With r2SCAN+SOC, we obtain for a (1 0 0)-oriented surface of monoclinic RhAu$_{3}$Cu$_{4}$ (space group C2/m) (d$_{slab}$ = 8.0 Å) (remark: doubtful: it includes the strain energy of another functional's geometry) a surface energy per unit area of 1.59 J/m2.
Calculations on the (100) surface of Cu2FeSnS4 (space group I-42m) (8.1 Å film) with GGA-PBEsol (remark: not the ground state) yield a surface energy per unit area of 0.81 J/m2.
Calculations on the (001) surface of Hf2Zr3N5 (space group I4/mmm) (11.3 Å film) with PET-MAD-S 1.6 (machine-learned potential) yield a surface energy per unit area of 1.39 J/m2.
With GGA-PBEsol, we obtain for a (0 0 1)-oriented surface of orthorhombic AgCuF$_{3}$ (space group Pnma) (d$_{slab}$ = 8.3 Å) a surface energy per unit area of 0.27 J/m2.
Calculations on the (100) facet of NbK2RbO4 (space group I-42m, #121) (film thickness 14.8 Å) with r²SCAN (remark: doubtful: it includes the strain energy of another functional's geometry) yield a surface energy per unit area of 0.42 J/m2.
With r2SCAN+SOC, we obtain for the (10-10) surface of Ti6CuTe2 (space group P-62m) (12.2 Å film) (remark: doubtful: it includes the strain energy of another functional's geometry) a surface energy per unit area of 1.41 J/m2.
With vdW-DF3-opt2, we obtain for a (10$\bar{1}$0)-oriented surface of trigonal MgZn$_{2}$F$_{6}$ (space group P$\bar{3}$1m) (d$_{slab}$ = 8.8 Å) (remark: doubtful: it includes the strain energy of another functional's geometry) a surface energy per unit area of 0.81 J/m2.
Calculations on a (1 1 0)-oriented surface of monoclinic Ca$_{3}$Al$_{2}$Ge$_{4}$ (space group C2/m) (d$_{slab}$ = 7.7 Å) with PET-OMAD-S (machine-learned potential) yield a surface energy per unit area of 0.80 J/m2.
With PET-OMAD-S (machine-learned potential), we obtain for a (1 1 0)-oriented surface of tetragonal AgCu$_{3}$ (space group P4/mmm) (d$_{slab}$ = 5.7 Å) a surface energy per unit area of 1.56 J/m2.
Calculations on a (11$\bar{2}$0)-oriented surface of rhombohedral Ru (space group R$\bar{3}$m) (d$_{slab}$ = 5.4 Å) with GGA-PBEsol yield a surface energy per unit area of 3.61 J/m2.
With r²SCAN, we obtain for a (11$\bar{2}$0)-oriented surface of rhombohedral CoCuAl$_{5}$ (space group R3m) (d$_{slab}$ = 4.2 Å) a surface energy per unit area of 1.33 J/m2.
With LDA, we obtain for a (1 0 0)-oriented surface of tetragonal Sc$_{4}$AsTe$_{3}$ (space group I4/mmm) (d$_{slab}$ = 14.2 Å) (remark: doubtful: it includes the strain energy of another functional's geometry) a surface energy per unit area of 0.59 J/m2.
Calculations on a (10$\bar{1}$0)-oriented surface of hexagonal Y$_{2}$RuIn$_{3}$ (space group P6$_{3}$/mmc) (d$_{slab}$ = 15.0 Å) with r²SCAN yield a surface energy per unit area of 1.05 J/m2.
Calculations on a (1 1 0)-oriented surface of tetragonal B$_{4}$CO$_{4}$ (space group I$\bar{4}$) (d$_{slab}$ = 16.1 Å) with LDA (remark: doubtful: it includes the strain energy of another functional's geometry) yield a surface energy per unit area of 1.56 J/m2.
With MACE-MPA-0 (machine-learned potential), we obtain for the (010) surface of Cd3Zn2SeTe4 (space group Imm2) (6.6 Å film) a surface energy per unit area of 0.21 J/m2.
Calculations on a (1 1 0)-oriented surface of tetragonal ordered Hf$_{0.5}$Ti$_{1.5}$CN (space group P4mm) (d$_{slab}$ = 10.9 Å) with MS1 (remark: doubtful: it includes the strain energy of another functional's geometry) yield a surface energy per unit area of 1.36 J/m2.
With AM05, we obtain for a (1 1 0)-oriented surface of monoclinic Rh$_{5}$Cu (space group C2/m) (d$_{slab}$ = 13.6 Å) (remark: doubtful: it includes the strain energy of another functional's geometry) a surface energy per unit area of 2.88 J/m2.
Calculations on a (0 1 0)-oriented surface of monoclinic Pb$_{2}$Sn$_{2}$HgS$_{5}$ (space group Cm) (d$_{slab}$ = 8.3 Å) with HSE yield a surface energy per unit area of 0.10 J/m2.
Calculations on the (110) surface of Sr3Cu2In4 (space group C2/m) (12.9 Å film) with HSE (remark: doubtful: it includes the strain energy of another functional's geometry) yield a surface energy per unit area of 0.75 J/m2.
With PET-OMat-S (machine-learned potential), we obtain for a (0 1 0)-oriented surface of orthorhombic MgCdZnSe$_{3}$ (space group Imm2) (d$_{slab}$ = 4.2 Å) a surface energy per unit area of 0.27 J/m2.
Calculations on a (1 0 0)-oriented surface of tetragonal Mg$_{7}$Sn (space group I4/mmm) (d$_{slab}$ = 6.7 Å) with GGA-PBEsol yield a surface energy per unit area of 0.76 J/m2.
With SevenNet-l3i5 (machine-learned potential), we obtain for a (10$\bar{1}$0)-oriented surface of hexagonal Y$_{2}$FeCo$_{3}$ (space group P6$_{3}$/mmc) (d$_{slab}$ = 8.8 Å) a surface energy per unit area of 1.02 J/m2.
With MACE-MPA-0 (machine-learned potential), we obtain for a (10$\bar{1}$0)-oriented surface of hexagonal CaMgAl (space group P$\bar{6}$2m) (d$_{slab}$ = 20.3 Å) a surface energy per unit area of 0.81 J/m2.
With HISS, we obtain for a (0 0 1)-oriented surface of tetragonal Ca$_{4}$Mg (space group P$\bar{4}$2$_{1}$c) (d$_{slab}$ = 15.4 Å) (remark: doubtful: it includes the strain energy of another functional's geometry) a surface energy per unit area of 0.57 J/m2.